Computed values

At the HSE06 level, Ca adsorbed on free-standing single-layer 2H-WSe2 (remark: such sites, shapes and spins missed their lab check) shows a height of the Ca atom above the sheet's outer atomic plane (charge +1) of 2.23 Å, a Bader charge of the Ca atom (charge +1) of 1.11 e, a net spin moment (charge 0) of 0.0 μB, a net spin moment (charge -1) of 1 μB, a distance from the Ca atom to its nearest neighbour, Se (charge -1) of 2.86 Å and a height of the Ca atom above the sheet's outer atomic plane (charge -1) of 2.13 Å.